Simulation summary

According to BLYP, NiAl3 (space group Pnma) has a density of states within about 0.4 eV of the Fermi energy of 0.289 states/eV per atom. According to DFT (r2SCAN), YFeGe (yttrium iron germanide) (space group I4/mmm) (remark: doubtful: it relaxed to a cell whose proportions differ from the given one's by over 8%) has a density of states within about 0.4 eV of the Fermi energy of 0.608 states/eV per atom, a spin polarization near the Fermi level of -38.53 % and a maximum site-projected spin moment of 2.826 Bohr magnetons. At the optPBE-vdW level, Ca2Ir2InSn3 intermetallic (space group Cm) shows a density of states within about 0.4 eV of the Fermi energy of 0.416 states/eV per atom. At the SOGGA level, CuFe3Sb4Te4 (space group Pm) (remark: not the ground state) shows a density of states within about 0.4 eV of the Fermi energy of 0.846 states/eV per atom, a spin polarization near the Fermi level of -52.80 % and a maximum site-projected spin moment of 2.295 Bohr magnetons.